formula; symmetry; system; functional; remark; reduction of the lattice thermal conductivity at 300 K [%]; added thermal resistivity at 300 K [m K/kW]
diamond cubic Si; -; substitutional Ru, with 1 × 10²⁰ cm⁻³ of charge-neutral defects; r2SCAN + T-matrix and Boltzmann transport; this method missed its lab check; 51; 6.4
ZnInGaO4; R3m; Sb on Zn's site, ordered model, charge +3, no free-carrier scattering, 1e20 defects/cm³, averaged over directions; r2SCAN + T-matrix and Boltzmann transport; "this method missed its lab check on dopants that give free carriers; the defect's scattering is probably a little low; the real, disordered material conducts heat much less well; probably a little high, from the phonon mesh"; 27; 15
bixbyite In2O3; -; substitutional Al impurity at the In site, In(S6) site, charge q = 0, n_def = 1e20 cm⁻³; PBEsol (partly with r2SCAN force constants) + T-matrix and Boltzmann transport; the same calculation in r2SCAN missed its lab check; 5.8; 4.8
ZB InP; -; substitutional Cu impurity at the In site, charge state -2, free-carrier scattering neglected, defect concentration 1 × 10²⁰ cm⁻³; PBEsol (partly with r2SCAN force constants) + T-matrix and Boltzmann transport; "the same calculation in r2SCAN missed its lab check on dopants that give free carriers; the defect's scattering is probably a little low; the change in the bonds probably reaches beyond the atoms calculated"; 39; 12